Computed values

* H loss from SiH$_{3}$CH$_{3}$* to give SiH$_{2}$CH$_{3}$* and H* on the Si-terminated (112) facet of tetragonal-phase MoSi$_{2}$ already carrying 14.5 F adatoms per nm², 1.24 nm² cell: optB88-vdW//rev-vdW-DF2 (remark: not checked against measurements; the surface itself rearranges; the layer has a lower arrangement that the search missed; may include a further rebuilding of the surface) ΔE$_{rxn}$ (species adsorbed separately) -0.07 eV
* SiHF$_{2}$* -> SiHF* + F* on RhSi(011) with the MnP structure, Si-terminated, in the b < a < c setting: r2SCAN+rVV10//rev-vdW-DF2 (remark: not checked against measurements) ΔE$_{rxn}$ (species adsorbed separately) -0.13 eV
* dissociation of adsorbed Al(CH$_{3}$)$_{2}$F into adsorbed Al(CH$_{3}$)$_{2}$ and F on Rh(211): RPBE//rev-vdW-DF2 (remark: this method puts whole depositions too far uphill) ΔE$_{rxn}$ (species adsorbed separately) 0.90 eV
* amorphous TiO$_{2}$ with 4.1 OH per 100 Å² of surface, reaction O-H* + RuCpEt(CO)2 → O-Ru(C5H5)(CO)2* + C2H6 (RuCpEt(CO)2 = dicarbonyl(cyclopentadienyl)(ethyl)ruthenium), 1.46 nm² cell: HSE06-D3(BJ)//r2SCAN+rVV10 (remark: not checked against measurements; one patch of a glass that a learned potential made) reaction energy from the separated reactants to the adsorbed products -1.64 eV, reaction energy from the separated reactants to the separated products -1.27 eV, gaseous product desorption energy 0.37 eV